DFT results

ZrSn2S6 (C2/m), sheet, 1 layer / LDA / CBM depth below vacuum: 5.95 eV
α-Zr (P63/mmc) / r2SCAN / cell length a: 3.246 Å / c lattice constant: 5.152 Å [experiment: a = 3.23, c = 5.13 Å (hexagonal)]
SnSi<sub>3</sub>Ge<sub>4</sub> (No. 156), neutral vacant Ge site (site 4 of 4), 32-atom cell / PBE / mean outward relaxation of the nearest neighbours around the defect: -0.183 Å / greatest distance moved by any host atom: 0.639 Å
ScAlN<sub>2</sub> (No. 8), neutral vacant Sc site (site 2 of 3), 36-atom cell / HSE06 (remark: doubtful: the moment doesn't fit the electron count, so bands are partly filled on this k-mesh) / theoretical largest spacing between adjacent energy levels near the Fermi level: 1.297 eV / theoretical energy gap between occupied and unoccupied states: 0.000 eV / total magnetization of the cell: 0.750 μ_B / maximum spin magnetic moment on a single atom: 0.481 μ_B
cubic magnesium silicide(111) surface, 7.3 Å film / PBE / ionisation energy: 3.40 eV
trirutile-type magnesium tantalate(001) surface, 4.6 Å film / PET-MAD-S 1.6 (machine-learned potential) / γ<sub>surf</sub>: 2.87 J m⁻²
scandium nitride (No. 139), N-site Si, under -1% of biaxial strain in the (001) plane, 1 in 16 / PBE (remark: doubtful) / electronic DOS in a window of about ±0.4 eV centered on the Fermi energy: 0.168 states/eV per atom
Hf<sub>3</sub>ZrN<sub>4</sub> (No. 166) / PET-MAD-S 1.6 (machine-learned potential) (remark: without LO-TO splitting) / maximum zone-center phonon frequency (no LO-TO splitting): 517 cm-1
Be<sub>4</sub>SeS<sub>3</sub> (No. 215) / GW (G0W0@PBE) / theoretical electronic band gap: 3.86 eV
Zn<sub>2</sub>SeTe(11-20) surface (No. 156), 4.2 Å film / LDA (remark: doubtful: it includes the strain energy of another functional's geometry) / γ<sub>surf</sub>: 0.41 J m⁻²
Mo2NiB2 (Immm), (010) surface, 9.0 Å film / r2SCAN / electronic DOS in a window of about ±0.2 eV centered on the Fermi energy: 0.433 states/eV per atom
zinc metatitanate(010) surface (No. 33), 10.2 Å film / PBE / ionisation energy: 6.71 eV